Computed values

When amorphous hafnium titanium oxide (Hf0.74Ti0.26O2) is calculated with r2SCAN with HSE06's shift (remark: a learned potential made the glass), the calculated Tauc gap is 4.228 eV and the refractive index at 633 nm is 2.184.
When amorphous Sn-In-O (cation ratio Sn:In = 60:40) is calculated with r2SCAN+rVV10 (remark: a learned potential made the glass; this method failed its lab check; its conductivities tend to be low), the Allen-Feldman thermal conductivity at 300 K is 0.787 W/(m K) and the thermal diffusivity at 300 K is 0.322 mm²/s.
We ran r2SCAN+rVV10 on amorphous Zr92Hf8 oxide (remark: a learned potential made the glass) and found that its density is 5.830 g/cm³, its Young's modulus is 147.420 GPa, its mean coordination of the cations is 6.550, its mean bond length is 2.135 Å and its formation energy is -3.664 eV/atom.
When Fe–W–P glass (75 at.% Fe, 7 at.% W and 18 at.% P) is calculated with r2SCAN (remark: a learned potential made the glass), the density is 8.254 g/cm³, the mean coordination is 12.27, the mean bond length is 2.584 Å and the formation energy is -0.039 eV/atom.
We ran r2SCAN+rVV10 on amorphous Si oxynitride with 38% N (remark: a learned potential made the glass; the cells have voids; this method failed its lab check; its conductivities tend to be low) and found that its Allen-Feldman thermal conductivity (100 K) is 0.454 W/(m K), its Allen-Feldman thermal conductivity (150 K) is 0.696 W/(m K), its Allen-Feldman thermal conductivity (200 K) is 0.876 W/(m K), its Allen-Feldman thermal conductivity (250 K) is 1.01 W/(m K), its Allen-Feldman thermal conductivity (400 K) is 1.25 W/(m K) and its Allen-Feldman thermal conductivity (500 K) is 1.34 W/(m K).
When a Nb-for-Ga substitution in amorphous GaO (atomic ratio Ga:O = 40:60) is calculated with HSE06 (remark: this method missed its lab check; a learned potential made the glass; only 2 of 6 sites gave a value), the standard deviation over sites of the vertical level above valence band (charge -1 to 0) is 0.60 eV.
When amorphous SiBGeOx (Si:B:Ge = 51:27:22) is calculated with r2SCAN (remark: a learned potential made the glass), the static dielectric constant is 4.173.
When amorphous Ge–Si–As–Se (11 at.% Ge, 10 at.% Si, 17 at.% As and 62 at.% Se) is calculated with r2SCAN+rVV10 (remark: a learned potential made the glass), the harmonic heat capacity (500 K) is 0.334 J/(g K) and the harmonic heat capacity (600 K) is 0.337 J/(g K).